Calculated properties

With HSE, we obtain for Pd3PtNi6 intermetallic (Cm, no. 8) (Cm ordering, 41% unlike pairs) (remark: doubtful: it includes the strain energy of another functional's geometry) a ΔE_f of -0.3 eV atom⁻¹.
Calculations on Sr2HgPAs (Cmc21) with GGA-PBEsol yield a ΔE_f of -0.9 eV atom⁻¹.
Calculations on TiNbPt3Al3 intermetallic (Pmm2, no. 25) with BLYP (remark: doubtful: it includes the strain energy of another functional's geometry) yield a ΔE_f of -0.6 eV atom⁻¹.
With r²SCAN, we obtain for the zirconium hafnium molybdenum nitride Zr4HfMoN6 (C2/m, no. 12) a ΔE_f of -1.4 eV atom⁻¹.
With SevenNet-0 (machine-learned potential), we obtain for Sr2Y2O4IBr (P4mm, no. 99) a ΔE_f of -2.9 eV atom⁻¹.
With DFT-LDA, we obtain for Cu3Ag3Sn2In2 intermetallic (Pm, no. 6) a ΔE_f of 0.1 eV atom⁻¹.
Calculations on InB3N2P2 (Pmm2, no. 25) with LAK (remark: doubtful: it includes the strain energy of another functional's geometry) yield a ΔE_f of 0.0 eV atom⁻¹.
With PET-OMat-S (machine-learned potential), we obtain for B2 TaRu (Pm-3m, no. 221) a ΔE_f of -0.3 eV atom⁻¹.
With GGA-PBEsol, we obtain for Pb3AsClBr2 (P4/mmm) a ΔE_f of -0.6 eV atom⁻¹.
Calculations on the yttrium ruthenium boride YRu3B2 (P6/mmm, no. 191) with BEEF-vdW yield a ΔE_f of -0.5 eV atom⁻¹.
With r2SCAN+SOC, we obtain for Hf4ZrN4 (I4/m) a ΔE_f of -1.7 eV atom⁻¹.
With PET-OMat-S (machine-learned potential), we obtain for Mn2Pb3Se3Te2 (R-3m, no. 166) a ΔE_f of -0.4 eV atom⁻¹.
With DFT-LDA, we obtain for TaMn4Mo5 (P4/mmm) (remark: doubtful: it includes the strain energy of another functional's geometry) a ΔE_f of 0.2 eV atom⁻¹.
With r²SCAN, we obtain for CuNi7Sn8 intermetallic (P-3m1, no. 164) a ΔE_f of -0.2 eV atom⁻¹.
With PET-OMat-S (machine-learned potential), we obtain for NiRh2Al3 intermetallic (P-3m1, no. 164) a ΔE_f of -0.9 eV atom⁻¹.
With mBEEF, we obtain for TiMnAu4Zn2 intermetallic (P4/mmm, no. 123) (remark: doubtful: it includes the strain energy of another functional's geometry) a ΔE_f of -0.4 eV atom⁻¹.
With HSE, we obtain for CoRh3P4S4 (R3) a ΔE_f of -0.9 eV atom⁻¹.
With SevenNet-l3i5 (machine-learned potential), we obtain for the thallium bismuth fluoride TlBiF6 (R-3, no. 148) a ΔE_f of -2.0 eV atom⁻¹.
Calculations on NaHgN3O6 (R3, no. 146) with DFT-LDA (remark: doubtful: it includes the strain energy of another functional's geometry) yield a ΔE_f of -0.8 eV atom⁻¹.
With vdW-DF-cx, we obtain for PtN2O2 (R-3m) a ΔE_f of -0.5 eV atom⁻¹.
With SOGGA, we obtain for InGa3P3Sb (P3m1, no. 156) a ΔE_f of -0.2 eV atom⁻¹.
With r²SCAN, we obtain for CaO2 (C2/c) a ΔE_f of -2.2 eV atom⁻¹. In experiments on CaO2 (I4/mmm), the formation enthalpy is -157.5 kcal/mol.
With OFR2, we obtain for SrCuSCl (P4/nmm, no. 129) a ΔE_f of -1.5 eV atom⁻¹.
With GGA-PBEsol, we obtain for CuGeO3 (R3c, no. 161) a ΔE_f of -1.2 eV atom⁻¹.